DFT results

Crystal  System  Method  Remark  log10 of the uptake rate ratio of W(110) to Si$_{3}$N$_{4}$ at 150 °C  log10 of the uptake rate ratio of W(110) to Si$_{3}$N$_{4}$ at 250 °C  log10 of the uptake rate ratio of W(110) to Si$_{3}$N$_{4}$ at 350 °C
clean W(110) vs. a-Si$_{3}$N$_{4}$ bearing 4.3 NH$_{2}$/nm² and 4.3 NH/nm²  initial uptake of triethylaluminium after the inhibitor aniline (100 Pa; a full layer wherever it stays), 10 Pa precursor partial pressure  transition-state theory on rev-vdW-DF2//r2SCAN+rVV10 (no better than guessing on published processes)  this method missed its lab check on sticking probabilities; first steps on ideal surfaces, not a film's selectivity; one patch of a glass that a learned potential made; the slab has a lower form; this approach missed its lab check on selectivity; uptake on W(110) may be too high  0.1  0.9  0.9